Task: estimate the vdW-DF2 result for PhSH adsorbed on bare TiN(100) (coverage 0.86 × 10¹⁴ cm⁻², molecular state).
Answer: shortest bond from adsorbate S to surface Ti 2.85 Å

Task: estimate the RPBE result for MeSH adsorbed on bare C54-TiSi2(001) (coverage 0.64 × 10¹⁴ cm⁻², molecular state) (remark: the thin slab distorts; the surface is metastable, as it has a lower form).
Answer: shortest bond from adsorbate S to surface Ti 2.64 Å